First-principles data

LDA run on CaSnO₃ perovskite, Pnma (No. 62), unstressed, pseudo-cubic axes ordered a ≤ b ≤ c (remark: the same calculation in PBEsol on the r2SCAN+rVV10 structure missed its lab check) finished: ε_∞,aa = 4.27, high-frequency dielectric constant along b = 4.32, c-axis electronic dielectric constant = 4.32
r2SCAN run on water molecule taken up intact or as two OH groups by a loosely packed amorphous InGaZnO₄ network of density 5.53 g/cm³, charge 0, as two hydroxyls, with O bonded to Zn at 1.96 Å, In at 2.22 Å, and O bonded to In at 2.23 Å, In at 2.23 Å, In at 2.57 Å (remark: a learned potential made the glass) finished: highest harmonic vibrational frequency of the defect atoms (host fixed) = 3803 cm^-1, mean QTAIM charge of those O atoms = -1.27 e
RPBE ΔSCF on r2SCAN+rVV10 geometries run on ruthenium (0001) bearing a complete H adlayer in the fcc positions, C atom (in C6H18N3Sn; bonded to 3 H and N; one of 6 alike) of reacted Sn(NMe2)4 (split into C6H18N3Sn (on Ru) and C2H7N (with H from the slab, with no bond to the surface)), surface coverage 0.99 nm⁻² (remark: not checked against measurements; other products may be lower; the hole is probably overscreened in this small cell; a charge-transfer final state, so the main line may lie higher) finished: C 1s binding energy shift with respect to C bound to 3 H and one N in gas-phase TDMASn after adding the work function of the adsorbate-free surface = -0.60 eV
rev-vdW-DF2 run on clean anatase TiO₂(101) surface, ordered monolayer of the carboxylic acid C11H5F17O2 (R-COOH → RCOO* + H*, R = 1H,1H,2H,2H-perfluorodecyl, H* on a surface anion), 2.07 molecules/nm², 2 per cell finished: number of gauche defects in the chains = 1 per cell, average number of bonds formed with the substrate = 2 per molecule, mean bonding distance between oxygen in the molecule and titanium in the surface = 2.07 angstrom
LAK run on β-LiPb (space group Pm-3m), r2SCAN structure (remark: the lattice has imaginary phonons at 295 K in one or more functionals) finished: average Fermi velocity = 15.9 ×10⁵ m/s
r2SCAN+rVV10//rev-vdW-DF2 run on reaction Ir(Me-amd)* → Ir* + Me-amd* on Ir(111), Me-amd: N,N'-dimethylacetamidinate (remark: the same calculation in rev-vdW-DF2 missed its lab check) finished: reaction barrier measured from the adsorbed reactant = 0.55 eV
PBE0-D3(BJ)//ωB97X-D3(BJ) run on the gas-phase dissociative electron attachment e⁻ + IrCp(C2Me2)(CO) → Ir(C2Me2)(CO) + Cp⁻, C2Me2: 2-butyne (remark: not checked against measurements) finished: thermodynamic energy threshold E_thr at 0 K = 2.00 eV
rev-vdW-DF2 run on SiBr adsorbed on the Si-terminated TaSi₂(101̄2) surface finished: shortest bond from adsorbate Si to surface Si = 2.40 angstrom, minimum adsorbate–surface Si–Ta distance = 2.66 angstrom, silicon–bromine bond length in the adsorbate = 2.25 angstrom
LDA run on Ti-doped tetragonal Hf₀.₅Zr₀.₅O₂ (P42/nmc) with 6.25% of the cation sites substituted, lattice-matched to the polar phase's (001) plane under -2% biaxial strain, own minimum-energy orientation, cation disorder from a single Hf₁₅Zr₁₅Ti₂O₆₄ SQS (remark: not checked against measurements) finished: shortest pseudocubic lattice parameter = 4.876 angstrom, intermediate edge length of the pseudocubic cell = 5.054 angstrom, longest pseudocubic lattice parameter = 5.082 angstrom
PBEsol run on Hf₀.₅Zr₀.₅O₂:(Nb,N) in the polar Pca2₁ phase, 12.5% cation-site Nb and 6.25% anion-site N, at zero stress, single quasirandom Hf₁₄Zr₁₄Nb₄O₆₀N₄ supercell without domain walls, tensor axes: 1 long axis, 3 along P (P = 0 in fluorite) (remark: not checked against measurements) finished: elastic stiffness coefficient c44 (Voigt notation) = 84 GPa, elastic stiffness coefficient c55 (Voigt notation) = 87 GPa, elastic stiffness coefficient c66 (Voigt notation) = 124 GPa
transition-state theory on ωB97M-V//r2SCAN+rVV10 run on amorphous Si₃N₄ with surface densities of 4.3 NH₂ and 4.3 NH per nm², Mo(CO)6 adsorbed on a full inhibitor layer of CF3COOH (bound by CF3COOH + NH2* → C2O2F3* + NH3; 3.4 per nm²), A = 1.16 nm², P = 10 Pa (remark: not checked against measurements; one patch of a glass that a learned potential made; the slab has a lower form; with estimated vibrations) finished: log10 θ_mol,eq (fractional, non-reactive) at 250 °C = -6.7
r2SCAN on r2SCAN+rVV10 geometries run on bare Si(100) in the p(2×2) buckled-dimer reconstruction, N atom (bonded to O and N, and to Si of the surface) of intact adsorbed N2O, surface coverage 0.85 nm⁻² (remark: at best metastable, as a reacted form is lower) finished: ground-state Bader charge of N = -0.12 e